Simulation summary

rev-vdW-DF2 predicts that Hf2PtS2Se4 (Cm) has a formation energy from the elements of -1.1 eV/atom.

HSE06 hybrid DFT predicts that orthorhombic Co4Au3NaO8 (Imm2, No. 44) has a formation energy from the elements of -1.0 eV/atom.

SevenNet-l3i5 (machine-learned potential) predicts that monoclinic Cu8Au2Si (C2/m, No. 12) has a formation energy from the elements of 0.0 eV/atom.

PET-OMat-S (machine-learned potential) predicts that tetragonal AgNiZr4 (P4/mcc, No. 124) has a formation energy from the elements of -0.2 eV/atom.